Calculated properties

trigermanium tetranitride (Ge₃N₄) (space group P31c), S substitutional on N (site 3 of 4), 1 out of 16
functional: PBE
total magnetic moment per cell: 1 μB
max. atomic spin moment ms: 0.518 μB

Zr₂N₂ClBr, Ta substitutional on Zr (site 1 of 2) in a sheet, 1 out of 8
functional: PW91
remark: doubtful: the moment doesn't fit the electron count, so bands are partly filled on this k-mesh
total magnetic moment per cell: 0.555 μB
max. atomic spin moment ms: 0.070 μB

germanium(II) selenide (GeSe), Sb substitutional on Se in a sheet, in-plane εxx = εyy = -1%, 1/16 substitution
functional: PBE+D3(BJ)
total magnetic moment per cell: 1 μB
max. atomic spin moment ms: 0.596 μB

SnSiO4 (space group Cmmm), N substituting for O (4-fold site), 25% N
functional: AM05
total magnetic moment per cell: 1 μB
max. atomic spin moment ms: 0.660 μB

MgZn₄O₅ (space group I4/mmm), Cu substitutional on Zn (site 2 of 2), 1 out of 20
functional: PBEsol
total magnetic moment per cell: 1 μB
max. atomic spin moment ms: 0.575 μB

orthorhombic mercury monoxide, N substitutional on O, 1 out of 16
functional: PBE+D3(BJ)
total magnetic moment per cell: 1 μB

MgZn₂Te₃ (space group P3m1), P substitutional on Te (next to 1 Mg and 3 Zn), 8.33% P-doped
functional: AM05
remark: doubtful
total magnetic moment per cell: 0.395 μB
max. atomic spin moment ms: 0.077 μB

plumbous chloride (PbCl₂) (space group Fm3̄m), neutral Cu interstitial, supercell of 24 atoms
functional: PBEsol
total magnetic moment per cell: 1 μB
max. atomic spin moment ms: 0.119 μB

In₂AsSb (space group P3m1), neutral Sb-on-In antisite defect (next to 1 As and 3 Sb), supercell of 36 atoms
functional: PBEsol
remark: doubtful
total magnetic moment per cell: 0.231 μB
max. atomic spin moment ms: 0.027 μB

yttrium orthoniobate (YNbO₄) (space group P2/c), N substitutional on O (4-fold site), 12.5% N-doped
functional: r²SCAN
total magnetic moment per cell: 1 μB
max. atomic spin moment ms: 0.525 μB

alpha-trisilicon tetranitride, C substitutional on N (site 4 of 4), 1 out of 16
functional: r2SCAN+D3(BJ)
total magnetic moment per cell: 1 μB
max. atomic spin moment ms: 0.390 μB

Al₄SnO₈ (space group C2/m), neutral Al-site vacancy (4-fold site), supercell of 26 atoms
functional: r²SCAN
total magnetic moment per cell: 3 μB
max. atomic spin moment ms: 0.568 μB

BST 50/50 (BaSrTi₂O₆) (space group P4mm), neutral Ti-site vacancy (site 1 of 2), supercell of 30 atoms
functional: PBEsol
total magnetic moment per cell: 3.989 μB
max. atomic spin moment ms: 0.533 μB

ditantalum pentoxide (Ta₂O₅) (space group Cmmm), N substitutional on O (site 3 of 3), 10% N-doped
functional: vdW-DF-cx
total magnetic moment per cell: 1 μB
max. atomic spin moment ms: 0.573 μB

zinc blende ZnSe, In substitutional on Zn, 1 out of 16
functional: LDA
remark: doubtful
total magnetic moment per cell: 0.907 μB

D019 Ti₃Ga (space group P6₃/mmc), neutral Ga-site vacancy, supercell of 24 atoms
functional: r²SCAN
total magnetic moment per cell: 3.035 μB
max. atomic spin moment ms: 0.536 μB

Cd2SnO4 (space group Fd-3m), neutral Sn vacancy, 28-atom cell
functional: LAK
total magnetic moment per cell: 4 μB
max. atomic spin moment ms: 0.731 μB

Li₂BaSrH₆ (space group P4/mmm), O substitutional on H (site 3 of 3), 8.33% O-doped
functional: PBE
remark: doubtful
total magnetic moment per cell: 0.497 μB
max. atomic spin moment ms: 0.178 μB

In₂GaAl₂P₅ (space group Cm), neutral native Al interstitial, supercell of 30 atoms
functional: PBEsol
remark: doubtful
total magnetic moment per cell: 0.235 μB
max. atomic spin moment ms: 0.008 μB

MnMoO4 (space group P2/c), neutral Mn-on-Mo antisite, 24-atom cell
functional: r²SCAN
remark: not the ground state
total magnetic moment per cell: 21 μB
max. atomic spin moment ms: 3.491 μB

In3Ga3P4As2 (space group P3m1), S substituting for As (next to 4 In), 1 in 6
functional: PBE+D3
remark: doubtful
total magnetic moment per cell: 0.000 μB
max. atomic spin moment ms: 0.000 μB

GaAl₃P₃As (space group Cm), neutral P-site vacancy (next to 2 Al and 2 Ga), biaxially strained by -1% in the (001) plane (ordered-cell indices), supercell of 32 atoms
functional: LDA
remark: doubtful
total magnetic moment per cell: 0.159 μB
max. atomic spin moment ms: 0.029 μB

MgZnSe2 (space group P3m1), neutral Zn vacancy, under -0.8% of biaxial strain in the (0001) plane, 36-atom cell
functional: LAK
total magnetic moment per cell: 1.981 μB
max. atomic spin moment ms: 0.272 μB

Sc3InN4 (space group Pm-3m), neutral In vacancy, 32-atom cell
functional: AM05
remark: doubtful
total magnetic moment per cell: 0.288 μB
max. atomic spin moment ms: 0.015 μB